DFT results

With PBEsol ΔSCF on r2SCAN+rVV10 geometries, we obtain for a surface Si atom (bonded to F and 3 O; 1.9 Å below the surface's top heavy atom; one of 4 alike) of SiO₂(101) (α-cristobalite, 4.9 F nm⁻²) (remark: its lab check passed, but had no case like this) a Si 2p3/2 ionization potential (IP, relative to vacuum, aligned to one experimental line) of 109.77 eV and a Si 2p3/2 BE shift from the substrate signal of 0.26 eV.
Calculations on a surface Si atom (bonded to 4 Ni and Si, and to Zn of the adsorbate; 0.2 Å above the adsorbate-free surface's top heavy atom; one of 2 alike) beside reacted ZnMe2 (split into CH3Zn (on Ni and Si) and CH3 (on Si)) on clean (010) face of orthorhombic NiSi (Pnma, shortest axis b) (coverage 0.89 per nm²) with RPBE ΔSCF on r2SCAN+rVV10 geometries (remark: its lab check passed, but had no case like this; the thin slab distorts; the surface is metastable, as it has a lower form; other products may be lower) yield a binding energy of the Si 2p3/2 photoemission line (zero at the Fermi level, calibrated using one measured line) of 98.99 eV and a Si 2p3/2 BE shift from the substrate signal of -0.69 eV.
Calculations on a surface Si atom (bonded to H and 3 N; 0.1 Å below the surface's top heavy atom; one of 9 alike) of β-Si3N4(0001) with 6.0 Si-H and 6.0 NH per nm² with PBEsol ΔSCF on r2SCAN+rVV10 geometries (remark: its lab check passed, but had no case like this) yield a Si 2p3/2 ionization potential (IP, relative to vacuum, aligned to one experimental line) of 105.45 eV and a Si 2p3/2 BE shift from the substrate signal of -0.05 eV.
With RPBE ΔSCF on r2SCAN+rVV10 geometries, we obtain for a Si atom (in F3Si; bonded to 3 F, and to Co of the surface) of reacted SiF4 (split into F3Si (on Co) and F (on Si)) on adsorbate-free (111) surface of CoSi₂ with Si/Co/Si as its top three atomic layers (coverage 0.91 per nm²) (remark: its lab check passed, but had no case like this; other products may be lower) a binding energy of the Si 2p3/2 photoemission line (zero at the Fermi level, calibrated using one measured line) of 101.40 eV and a Si 2p3/2 BE shift from the substrate signal of 1.90 eV.
Calculations on a surface Si atom (bonded to 2 Si, and to O of the adsorbate; 0.5 Å below the adsorbate-free surface's top heavy atom) beside reacted N2O (split into N2 (with no bond to the surface) and O (on Si)) on clean Si(100)-p(2×2) surface with asymmetric dimers (coverage 0.85 per nm²) with HSE06 ΔSCF on r2SCAN+rVV10 geometries (remark: other products may be lower; less sure, as electrons probably drifted into a level that the hole pulls down) yield a Si 2p3/2 binding energy (referenced to the vacuum level of the adsorbate-free surface, calibrated to one measured line) of 105.57 eV and a Si 2p3/2 BE shift from the substrate signal of 1.28 eV.
With RPBE ΔSCF on r2SCAN+rVV10 geometries, we obtain for a Si atom (bonded to 3 H and N) of intact adsorbed SiH3(NiPr2) on pristine ruthenium (0001) substrate (coverage 0.99 per nm²) (remark: its lab check passed, but had no case like this; at best metastable, as a reacted form is lower; the hole is probably overscreened in this small cell; a charge-transfer final state, so the main line may lie higher) a binding energy of the Si 2p3/2 photoemission line (zero at the Fermi level, calibrated using one measured line) of 101.05 eV.
Calculations on a surface Si atom (bonded to H, Si and Ge, and to C of the adsorbate; level with the adsorbate-free surface's top heavy atom) beside reacted AlEt3 (split into C4H10Al (on Ge) and C2H5 (on Si)) on dimerized (100) surface of Si₀.₅Ge₀.₅ with (2×1) periodicity and one hydrogen atom adsorbed on each dimer atom (coverage 0.82 per nm²) with r2SCAN ΔSCF on r2SCAN+rVV10 geometries (remark: its lab check passed, but had no case like this; one random arrangement of the alloy; other products may be lower) yield a Si 2p3/2 binding energy (referenced to the vacuum level of the adsorbate-free surface, calibrated to one measured line) of 104.46 eV, a Si 2p3/2 BE shift from the substrate signal of 0.50 eV, an initial-state component of the Si 2p3/2 binding energy shift with respect to the substrate line of 0.05 eV and a relaxation contribution to the Si 2p3/2 chemical shift with respect to the substrate peak of 0.45 eV.
With PBEsol ΔSCF on r2SCAN+rVV10 geometries, we obtain for a surface Si atom (bonded to Si and 3 Ti, and to 2 Si of the adsorbate; 0.1 Å above the adsorbate-free surface's top heavy atom) beside reacted Si2H6 (split into 2 × SiH3 (on Si and Ti)) on bare C54-TiSi2(001) (coverage 0.64 per nm²) (remark: its lab check passed, but had no case like this; the thin slab distorts; the surface is metastable, as it has a lower form; other products may be lower) a binding energy of the Si 2p3/2 photoemission line (zero at the Fermi level, calibrated using one measured line) of 99.66 eV and a Si 2p3/2 BE shift from the substrate signal of 0.50 eV.